Relaxed structures from a DFT study of the aqueous cleavage of the Si-H bond of Si(SiH3)3-H (a cluster model of silicon) by water (helped by F⁻); 3 further explicit waters

They can include metastable forms and fragments. Learned potentials proposed many of the starting structures.

The reactants' complex (1 F, 18 H, 4 O and 4 Si atoms, charge -1, singlet), relaxed in B3LYP-D4 in a continuum of water:
27
pbc="F F F"
Si 0.191 0.069 -2.808
Si 0.108 -1.78 -1.369
Si -2.009 -1.98 -0.381
Si 1.788 -1.659 0.263
H 0.352 -3.01 -2.187
O -0.732 0.323 2.741
F -0.375 0.582 0.183
O -2.338 2.188 -0.433
O 1.533 2.339 0.34
O 1.514 1.975 3.132
H 1.272 1.014 -2.43
H -1.098 0.808 -2.83
H 0.464 -0.368 -4.208
H -1.926 -1.968 1.102
H -2.924 -0.893 -0.814
H -2.649 -3.27 -0.77
H 1.223 -1.689 1.636
H 2.716 -2.821 0.148
H 2.611 -0.431 0.116
H -0.619 0.374 1.75
H -0.544 -0.601 2.962
H -1.598 1.558 -0.221
H -2.464 2.097 -1.388
H 0.818 1.651 0.229
H 2.318 1.942 -0.064
H 0.735 1.375 3.127
H 1.634 2.174 2.176

The products' complex (1 F, 18 H, 4 O and 4 Si atoms, charge -1, singlet), relaxed in B3LYP-D4 in a continuum of water:
27
pbc="F F F"
Si -0.083 2.72 -0.731
Si 0.767 0.525 -0.637
Si 2.91 0.53 -1.599
Si -0.636 -0.854 -1.934
H -0.328 2.796 2.844
O 0.923 -0.049 0.918
F -1.203 -0.762 2.025
O -3.248 0.651 1.234
O 1.666 -2.812 0.89
O -1.089 -3.246 1.277
H -0.103 3.163 -2.153
H 0.759 3.672 0.042
H -1.473 2.804 -0.206
H 3.488 -0.841 -1.629
H 2.824 1.035 -2.995
H 3.839 1.409 -0.838
H -0.739 -0.293 -3.309
H -0.097 -2.237 -2.035
H -2.007 -0.932 -1.362
H 0.061 -0.302 1.399
H 1.589 -1.836 0.918
H -2.455 0.125 1.525
H -2.88 1.388 0.725
H 0.73 -3.098 0.983
H -0.425 2.068 2.646
H -1.586 -3.331 0.45
H -1.201 -2.293 1.554

An intermediate (1 F, 18 H, 4 O and 4 Si atoms, charge -1, singlet), relaxed in B3LYP-D4 in a continuum of water:
27
pbc="F F F"
Si 0.648 -1.981 0.349
Si -1.302 -0.717 0.069
Si -2.176 -0.448 -2.088
Si -2.674 -0.284 1.919
H -2.04 -2.152 0.04
O 3.502 1.444 0.385
F 1.816 -0.6 -3.112
O -0.379 0.942 0.122
O 1.364 1.45 2.097
O 1.598 1.264 -1.596
H 0.523 -2.805 1.59
H 1.962 -1.28 0.445
H 0.769 -2.954 -0.777
H -3.663 -0.583 -2.07
H -1.676 -1.533 -2.984
H -1.882 0.839 -2.79
H -2.384 -1.263 3.009
H -2.585 1.071 2.545
H -4.11 -0.484 1.559
H 3.935 2.309 0.442
H 2.369 1.338 -0.98
H -0.972 1.707 0.056
H 0.672 1.236 1.409
H 2.799 1.46 1.084
H 1.352 0.702 2.713
H 1.726 0.177 -2.453
H 0.809 1.145 -0.982

An intermediate (1 F, 18 H, 4 O and 4 Si atoms, charge -1, singlet), relaxed in B3LYP-D4 in a continuum of water:
27
pbc="F F F"
Si -1.62 -0.877 -2.298
Si -0.473 0.934 -1.323
Si -2.023 2.115 0.002
Si 0.296 2.343 -3.038
H 0.474 -1.764 0.39
O 0.834 0.413 -0.427
F 1.954 -2.512 3.741
O 0.897 1.425 2.21
O -0.326 -1.067 2.757
O 2.505 -2.526 1.396
H -2.58 -0.347 -3.307
H -2.398 -1.661 -1.302
H -0.684 -1.802 -2.992
H -2.499 1.282 1.138
H -3.203 2.479 -0.831
H -1.448 3.372 0.554
H -0.864 2.876 -3.804
H 1.058 3.496 -2.484
H 1.185 1.612 -3.981
H 2.213 -2.549 2.745
H 0.719 -0.556 -0.055
H 0.995 1.219 1.256
H 0.445 0.62 2.545
H 0.327 -1.549 3.297
H -0.099 -1.346 1.83
H 2.669 -3.423 1.063
H 1.644 -2.207 0.918
